Computed values

compound  theory  remark  ΔH‡(298 K), single step [kJ/mol]
gas-phase reaction SiH2(CH3)2 → SiHCH3 + CH4  r²SCAN-D4//PBE0-D3(BJ)  the same calculation in ωB97M-V missed its lab check on main-group barriers  292.1